AgLiO₆Ta₂ [R32], 1 + 1 superlattice by DFT (PBEsol) -> density 8.358 g/cm³, mean nearest-neighbor separation 2.026 angstrom, unit-cell edge length a 5.348 angstrom, c 13.78 angstrom, average bond length from Ag to its 3 closest atoms 2.279 angstrom, average bond length from Li to its 3 closest atoms 2.083 angstrom
BiO₃Sc [P6₃/mmc] by DFT (PBE) -> density 6.693 g/cm³, mean nearest-neighbor separation 2.156 angstrom, unit-cell edge length a 3.646 angstrom, c 13.02 angstrom, average bond length from Bi to its 6 closest atoms 2.405 angstrom
Ga₂InO₆Sc [P-6m2], 2 + 2 superlattice by DFT-LDA -> density 5.977 g/cm³, mean nearest-neighbor separation 1.962 angstrom, unit-cell edge length a 3.282 angstrom, c 23.55 angstrom, average bond length from In to its 6 closest atoms 2.168 angstrom, average bond length from Sc to its 6 closest atoms 2.123 angstrom
AsPTa [P4/mmm], 1 + 1 superlattice by DFT (PBE) -> density 10.11 g/cm³, mean nearest-neighbor separation 2.706 angstrom, unit-cell edge length a 3.361 angstrom, c 8.339 angstrom, average bond length from As to its 10 closest atoms 2.775 angstrom, average bond length from P to its 10 closest atoms 2.749 angstrom
CdAg [P-6m2], 1 + 1 superlattice by DFT (PBE) -> density 9.333 g/cm³, mean nearest-neighbor separation 2.981 angstrom, unit-cell edge length a 3.074 angstrom, c 4.789 angstrom, average bond length from Cd to its 12 closest atoms 3.027 angstrom, average bond length from Ag to its 12 closest atoms 3.027 angstrom
Ge2SiCAs4O2 [P1], 1 + 1 superlattice by DFT (PBEsol) -> density 4.655 g/cm³, mean nearest-neighbor separation 1.837 angstrom, unit-cell edge length a 5.891 angstrom, b lattice parameter 5.917 angstrom, c 5.984 angstrom, mean shortest distance from Si to any other atom 1.652 angstrom
GaIn₂N₄Sc [P3m1], 2 + 2 superlattice by DFT (PBEsol) -> density 5.900 g/cm³, mean nearest-neighbor separation 2.051 angstrom, unit-cell edge length a 3.432 angstrom, c 22.09 angstrom, average bond length from Ga to its 4 closest atoms 2.026 angstrom, average bond length from Sc to its 4 closest atoms 2.078 angstrom
TaNbCN [Pmm2], 3 + 3 superlattice by DFT (PBE) -> density 11.07 g/cm³, mean nearest-neighbor separation 2.245 angstrom, unit-cell edge length a 2.875 angstrom, b lattice parameter 3.010 angstrom, c 15.59 angstrom, average bond length from Nb to its 6 closest atoms 2.254 angstrom